Calculated properties

r2SCAN+rVV10+SOC gives MoPtZr2 (Fm-3m) an electronic DOS in a window of about ±0.2 eV centered on the Fermi energy of 0.375 states/eV per atom and a mean magnitude of the group velocity on the Fermi surface of 4.187 10⁵ m/s.
MS-B86bl predicts that L12 HfIr3 (strained +0.75% in shear between [001] and [110]) has an electronic DOS in a window of about ±0.2 eV centered on the Fermi energy of 0.660 states/eV per atom, a mean magnitude of the group velocity on the Fermi surface of 5.122 10⁵ m/s, an E_strain of 0.615 meV atom⁻¹ and a shear stress σs of 1.747 GPa.
r²SCAN predicts that Ta2TiVN4 (P4mm) has an electronic DOS in a window of about ±0.2 eV centered on the Fermi energy of 0.501 states/eV per atom.
optB88-vdW gives AuCa2Zn6 (P-3m1) (remark: doubtful) an electronic DOS in a window of about ±0.2 eV centered on the Fermi energy of 0.448 states/eV per atom.
HISS predicts that Mn2FeAl (P4/mmm) (remark: doubtful: it relaxed to a cell whose proportions differ from the given one's by over 8%) has an electronic DOS in a window of about ±0.2 eV centered on the Fermi energy of 0.247 states/eV per atom, a spin polarization near EF of -5.87 % and a maximum atom-resolved spin moment of 4.256 μ_B.
rMS-RPBEl predicts that BaSrAu4 (P6/mmm) has an electronic DOS in a window of about ±0.2 eV centered on the Fermi energy of 0.318 states/eV per atom.
GGA-PBEsol gives AsLa2P4Sc3 (Imm2) (+1.6% (010) biaxial strain) an electronic DOS in a window of about ±0.2 eV centered on the Fermi energy of 0.135 states/eV per atom, an E_strain of 7.079 meV atom⁻¹ and a mean in-plane stress σ∥ (positive = tensile) of 3.110 GPa.
r²SCAN predicts that C3Hf2NV2 (Pmmm) (at the lattice parameters of Hf2Ta2C3N) has an electronic DOS in a window of about ±0.2 eV centered on the Fermi energy of 0.405 states/eV per atom.
mBEEF predicts that antiperovskite Cu3NZn has an electronic DOS in a window of about ±0.2 eV centered on the Fermi energy of 0.410 states/eV per atom.
SOGGA predicts that BaSrNb2O6 (Fm-3m) (at 7.5 GPa) has an electronic DOS in a window of about ±0.2 eV centered on the Fermi energy of 0.220 states/eV per atom.
SOGGA11 predicts that Ni4LiSb (C2/m) has an electronic DOS in a window of about ±0.2 eV centered on the Fermi energy of 0.955 states/eV per atom.
r²SCAN predicts that CuGeTi2 (P4/mmm) (-1% (001) biaxial strain) has an electronic DOS in a window of about ±0.2 eV centered on the Fermi energy of 0.914 states/eV per atom, a mean magnitude of the group velocity on the Fermi surface of 2.805 10⁵ m/s, an E_strain of 1.019 meV atom⁻¹ and a mean in-plane stress σ∥ (positive = tensile) of -1.230 GPa.
GGA-PBEsol predicts that PdAu3 (I4/mmm) has an electronic DOS in a window of about ±0.2 eV centered on the Fermi energy of 0.319 states/eV per atom, a Drude ħω_p (rms average over x, y and z) of 7.258 eV, a bare in-plane plasma frequency ωp,ab of 7.223 eV, a bare c-axis plasma frequency ωp,c of 7.327 eV, a (ρλ)_avg over directions of 9.562 10⁻¹⁶ Ω m² and a ρλ figure of merit for basal-plane transport of 9.506 10⁻¹⁶ Ω m².
vdW-DF2 gives Al4NiRhRu2 (Pmm2) (uniaxial [100] strain of -2%) (remark: doubtful: the average over energy may be far from the value at the Fermi level itself, and can even change the other way) an electronic DOS in a window of about ±0.2 eV centered on the Fermi energy of 0.245 states/eV per atom.
optB88-vdW gives Pt2RhZn (P4/mmm) an electronic DOS in a window of about ±0.2 eV centered on the Fermi energy of 0.830 states/eV per atom and a mean magnitude of the group velocity on the Fermi surface of 4.194 10⁵ m/s.
sX-LDA predicts that HfZr3P2 (I4mm) has an electronic DOS in a window of about ±0.2 eV centered on the Fermi energy of 0.476 states/eV per atom.